Computed values

Calculations on ThPtAl (space group P-62m) with DFT (r2SCAN) yield a net magnetic moment μ of 0.00 Bohr magnetons per atom.
Calculations on SrMgSi3 (space group I4mm) with DFT-PBEsol yield a net magnetic moment μ of 0.00 Bohr magnetons per atom.
With DFT (r2SCAN), we obtain for ThCoSi (space group I41md) a net magnetic moment μ of 0.25 Bohr magnetons per atom.
Calculations on InZrS2 (space group P63/mmc) with DFT (r2SCAN) yield a net magnetic moment μ of 0.00 Bohr magnetons per atom.
With r2SCAN+rVV10, we obtain for RbHgAuSe2 (space group Cmme) a net magnetic moment μ of 0.00 Bohr magnetons per atom.
With DFT-PBEsol, we obtain for CaCuH3 (space group Pm-3m) a net magnetic moment μ of 0.00 Bohr magnetons per atom.
Calculations on ordered LiMg0.5Cd0.5Sb (space group I-42d) with rev-vdW-DF2 yield a net magnetic moment μ of 0.00 Bohr magnetons per atom.
Calculations on Ta3VN6 (space group Cmm2) with DFT (r2SCAN) yield a net magnetic moment μ of 0.00 Bohr magnetons per atom.
With DFT (r2SCAN), we obtain for Rh3Pb4Sn3 (space group Im-3m) a net magnetic moment μ of 0.00 Bohr magnetons per atom.
With r2SCAN+rVV10, we obtain for AgBr5Cl4 (space group I4/m) a net magnetic moment μ of 0.00 Bohr magnetons per atom.
Calculations on NbCoB2 (space group Pnma) with DFT (r2SCAN) yield a net magnetic moment μ of 0.00 Bohr magnetons per atom.
Calculations on BaSrSi4 (space group I-4m2) with DFT (r2SCAN) yield a net magnetic moment μ of 0.00 Bohr magnetons per atom.